Simulation summary

## amorphous In-Zn oxide (In:Zn = 5:1), O atom (bonded to 2 In and 2 Zn; 2.64 Å from the defect) at interstitial H (charge +1; as a hydroxyl; nearest metals Zn at 2.3 Å, Zn at 2.3 Å, In at 2.5 Å, In at 2.6 Å and In at 2.7 Å)
r²SCAN results
remark: not checked against measurements; a learned potential made the glass; without the cell's charged background, about 0.2 eV higher per unit of positive charge; with the core hole its sign may differ
O 1s binding energy shift in the initial-state approximation, relative to the O mean in the pristine film: 0.01 eV
change in the atom's initial-state O 1s binding energy on introducing the defect: 0.07 eV